Computed values

We ran r²SCAN+rVV10 on the orthorhombic Gd<sub>3</sub>NbO<sub>7</sub> (100)/cubic CaF<sub>2</sub> (110) interface and found that its interface separation energy is 1.25 J/m², its shortest film–substrate distance is 2.16 Å and its interface dipole potential is -0.28 eV.
We ran r²SCAN+rVV10 with HSE06 band edges on cubic TaIr<sub>3</sub> (100)/cubic Hg<sub>3</sub>S<sub>2</sub>Cl<sub>2</sub> (100) (remark: this method failed a lab check: a barrier's change between two metals on one substrate) and found that its Schottky barrier to the conduction band is 1.15 eV and its Schottky barrier to the valence band is 1.92 eV.
When Al0.5625Ga0.4375As/Si0.0625Ge0.875Sn0.0625 on Ge(110) is calculated with HSE06 + spin-orbit coupling (remark: this method failed a lab check: barrier for electrons), the CBO (second layer relative to the first layer) is -0.329 eV.
When the rhombohedral LaAlO<sub>3</sub> (01-12) (distorted by relaxation)/orthorhombic perovskite SrRuO<sub>3</sub> (010) interface is calculated with r²SCAN+rVV10 (remark: this method missed its lab check), the out-of-plane electronic dielectric constant of the film is 4.42.
We ran r²SCAN+rVV10 with HSE06 band edges on Pbca ZnSb(001) on 6H SiC(10-10) and found that its VBO (film relative to the substrate) is 1.11 eV and its CBO (film relative to the substrate) is -1.14 eV.
When the Y<sub>0.8</sub>Ba<sub>0.2</sub>O<sub>1.4</sub>–4H-SiC interface is calculated with r2SCAN meta-GGA (remark: a learned potential made the glass), the density of the insulating layer is 4.859 g/cm^3 and the relative permittivity of the insulating film at optical frequencies is 3.607.
When a TiFe<sub>2</sub>/4H-SiC (0001) Schottky junction is calculated with r²SCAN with HSE06 band edges (remark: this method failed its lab check), the Schottky barrier to the conduction band is 1.27 eV and the Schottky barrier to the valence band is 1.86 eV.
We ran r²SCAN with HSE06 band edges on a TiSi<sub>2</sub>/AlGaN<sub>2</sub> (000-1) Schottky junction (remark: this method failed its lab check) and found that its Schottky barrier to the conduction band is 1.34 eV and its Schottky barrier to the valence band is 2.84 eV.
When RhGa on SiGe(110) is calculated with r²SCAN with HSE06 band edges (remark: this method failed its lab check), the Schottky barrier to the conduction band is 0.72 eV and the Schottky barrier to the valence band is 0.31 eV.
We ran r²SCAN+rVV10 on a vertical MoSe<sub>2</sub>/GeH heterostructure of monolayers and found that its interface binding energy is 9.90 meV/Å^2, its van der Waals gap is 2.711 Å and its interface dipole energy is 0.012 eV.
When tetragonal TiAlN<sub>2</sub> (110) [rock salt (100)]/hexagonal BeO (10-10) is calculated with r²SCAN+rVV10 with HSE06 band edges (remark: this method failed a lab check: a barrier's change between two metals on one substrate), the Schottky barrier to the conduction band is 3.92 eV and the Schottky barrier to the valence band is 5.68 eV.
When the cubic Rb<sub>2</sub>S (111)/tetragonal Ba<sub>2</sub>ZnN<sub>2</sub> (110) interface is calculated with r²SCAN+rVV10 with HSE06 band edges, the VBO (film relative to the substrate) is -1.16 eV and the CBO (film relative to the substrate) is 0.62 eV.
When P42/mnm GeO2(110) on Ima2 Ba2In2O5(100) is calculated with r²SCAN+rVV10 with HSE06 band edges, the VBO (film relative to the substrate) is -3.00 eV and the CBO (film relative to the substrate) is -1.43 eV.
We ran HSE06 hybrid DFT on In substituting for Si at the MoSi<sub>2</sub>(001)/Si(110) interface (1.59×10¹⁴ per cm²) (remark: an idealized interface; the same calculation in r2SCAN failed its lab check) and found that its change in the conduction-band Schottky barrier with dopant segregation (doped − undoped) is 0.04 eV.
We ran r²SCAN+rVV10 with HSE06 band edges on the cubic GeTe (100)/cubic LaP (100) interface and found that its VBO (film relative to the substrate) is 0.87 eV and its CBO (film relative to the substrate) is 1.08 eV.
We ran r²SCAN+rVV10 on NiAl(110) on MgF2(110) (rutile structure) and found that its interlayer distance at the interface is 2.12 Å.
When Fm-3m Co2MnGa(111) on P-3m1 SnSe2(0001) is calculated with r²SCAN+rVV10 (remark: this method failed a lab check: work of separation), the interface separation energy is 3.80 J/m².
When an IrSi/Si (110) Schottky junction is calculated with r2SCAN meta-GGA, the interface energy E<sub>int</sub> is 1.16 J/m².
We ran r²SCAN+rVV10 with HSE06 band edges on the orthorhombic RuP<sub>2</sub> (010)/hexagonal GaN (11-20) interface and found that its VBO (film relative to the substrate) is 0.87 eV and its CBO (film relative to the substrate) is -1.28 eV.
When an InP<sub>3</sub>/diamond (111) Schottky junction is calculated with r2SCAN meta-GGA, the interface energy E<sub>int</sub> is 3.08 J/m².
We ran r²SCAN+rVV10 on the cubic TiRu (110)/orthorhombic Au<sub>2</sub>O<sub>3</sub> (010) interface (remark: this method failed a lab check: work of separation) and found that its interface separation energy is 7.05 J/m².
When SiO<sub>2</sub> layer on 4H-SiC(0001) with Si replaced by P at the interface (1.74×10¹⁴ per cm²) is calculated with r2SCAN meta-GGA (remark: an idealized interface; this method failed its lab check), the E<sub>seg</sub> (bulk 4H-SiC → interface) is -0.09 eV.
We ran r²SCAN+rVV10 on the monoclinic Pt<sub>3</sub>Si (10-1)/cubic Ge (110) interface (remark: this method failed a lab check: work of separation) and found that its interface separation energy is 2.59 J/m².
When a Ba/Ga<sub>2</sub>AsSb (001) Schottky junction is calculated with r²SCAN with HSE06 band edges (remark: this method failed a lab check: a barrier's change between two contacts on one III–V crystal; this method failed a lab check: a barrier's change between two nitrides or other such compounds on Si or Ge), the Schottky barrier to the conduction band is -0.03 eV and the Schottky barrier to the valence band is 0.44 eV.